* amorphous HfO2 with 6.7 OH·nm⁻² following the surface reaction O-H* + Ru(cymene)(chd) → O-Ru(cymene)(chd·H)*, reaction Ru(cymene)(chd·H)* + H2 → RuH(cymene)(chd·H)* + H* (with that H on an atom that held the fragment), 1.19 nm² cell: r²SCAN+rVV10 (remark: one patch of a glass that a learned potential made) lower bound on the imaginary frequency along the reaction coordinate at the transition state 858 1/cm